{"formula": "S occupying the Ru sublattice at the Σ9 (221)[1-10] symmetric tilt boundary of CsCl-structured RuAl", "case": "boundary loaded with 1.25 solute atoms per nm²", "xc": "r²SCAN", "shortest S-Ru distance [Å]": 2.30, "shortest S-Al distance [Å]": 2.38, "Bader charge of the S solute [e]": -1.13, "expansion normal to the boundary, relative to the clean one [Å]": 0.07}